First-principles data

| formula | symmetry | case | theory | remark | result |
|---|---|---|---|---|---|
| hexagonal Co5Fe | P-62m, no. 189 | Fe-site Mn, 1 out of 6 | BEEF-vdW | - | N(E) within ~0.4 eV of EF 1.167 states/eV per atom; spin polarisation near the Fermi level -58.13 %; total spin magnetic moment of the cell 64.23 μ_B; largest single-site spin moment (m_max) 2.958 μ_B |
| GaInO3 II | - | In-site Pd, 1 out of 8 | LDA | - | total spin magnetic moment of the cell 0.959 μ_B; largest single-site spin moment (m_max) 0.523 μ_B |
| hexagonal Pt2B | P63/mmc, no. 194 | Pt-site Mg, 1 out of 16 | AM05 | doubtful: it includes the strain energy of another functional's geometry | ΔE_sub -1.1 eV |
| orthorhombic SnSi5C3Ge3 | Pmm2, no. 25 | C-site As (site 1 of 3), 1 out of 12 | HSE06 | doubtful: it includes the strain energy of another functional's geometry | ΔE_sub -0.5 eV |